Computed values

[MACE-MPA-0 (machine-learned potential)] NbTaP2O10 in P4mm: shear modulus (Hill average) = 59.59 GPa, Young's modulus (Hill average) = 149.5 GPa, highest zone-centre vibration of the computed cell = 1111 cm⁻¹, energy of mixing from TaPO5 and NbPO5 in the P4/nmm structure = 2.645 meV/atom, Poisson's ratio (Hill average) = 0.254, longitudinal speed of sound in a polycrystal = 6.202 km/s
[Stillinger-Weber (force field)] ZnCd3S3Se in Cm: shear modulus (Hill average) = 38.17 GPa, Young's modulus (Hill average) = 95.62 GPa, highest zone-centre vibration of the computed cell = 418.5 cm⁻¹, energy of mixing from Zn4S3Se and Cd4S3Se in the Cm structure = 15.14 meV/atom
[MACE-MPA-0+D3(BJ) (machine-learned potential)] Cd3ZnSe4 in I-42m (remark: doubtful: it relaxed to a cell whose proportions differ from the given one's by over 8%): shear modulus (Hill average) = 11.20 GPa, Young's modulus (Hill average) = 28.48 GPa, energy of mixing from ZnSe and CdSe in the P4/nmm structure = 18.14 meV/atom
[GFN1-xTB (tight binding)] Sn5SiGe6 in P3m1: shear modulus (Hill average) = 13.65 GPa, Young's modulus (Hill average) = 38.18 GPa, elastic constant C11 = 78.34 GPa, elastic constant C12 = 59.10 GPa, elastic constant C13 = 48.75 GPa, elastic constant C33 = 94.47 GPa
[DFT-PBEsol] Al3GaP4 in P-43m: shear modulus (Hill average) = 47.44 GPa, Young's modulus (Hill average) = 120.3 GPa, highest zone-centre vibration of the computed cell = 433.7 cm⁻¹, energy of mixing from GaP and AlP in the F-43m structure = 3.120 meV/atom, Poisson's ratio (Hill average) = 0.268, Vickers hardness (empirical estimate) = 7.164 GPa
[MACE-MPA-0 (machine-learned potential)] Al2PAs in R3m: shear modulus (Hill average) = 39.02 GPa, Young's modulus (Hill average) = 102.4 GPa, elastic constant C11 = 152.0 GPa, elastic constant C12 = 64.47 GPa, elastic constant C13 = 55.80 GPa, elastic constant C33 = 162.3 GPa
[SevenNet-0 (machine-learned potential)] VAlZr6Hf4N12 in C2: shear modulus (Hill average) = 90.90 GPa, Young's modulus (Hill average) = 244.1 GPa, highest zone-centre vibration of the computed cell = 550.5 cm⁻¹, energy of mixing from Hf2Zr3VN6 and Hf2Zr3AlN6 in the C2 structure = 3.350 meV/atom, Poisson's ratio (Hill average) = 0.343, longitudinal speed of sound in a polycrystal = 6.509 km/s
[DFT-PBE] GaAlAs2 in Cm: shear modulus (Hill average) = 40.44 GPa, Young's modulus (Hill average) = 100.3 GPa, Poisson's ratio (Hill average) = 0.241, longitudinal speed of sound in a polycrystal = 5.223 km/s, transverse speed of sound in a polycrystal = 3.053 km/s, elastic Debye temperature = 351.4 K